Ta10NiPt (space group C2/m, #12) / hybrid DFT (HSE06) / enthalpy of formation: -0.1 eV atom⁻¹
CsNa2P (space group Pmmn, #59) / r2SCAN+D3(BJ) (remark: doubtful: it includes the strain energy of another functional's geometry) / enthalpy of formation: -0.4 eV atom⁻¹